Compound & Space group & Case & Functional & Remark & Magnetic moment per atom [Bohr magnetons per atom] \\
\hline
RbMnSb & P4/nmm, tetragonal & lattice parameters set to RbMnAs values & LDA & doubtful: it relaxed to a cell whose proportions differ from the given one's by over 8% & 0.00 \\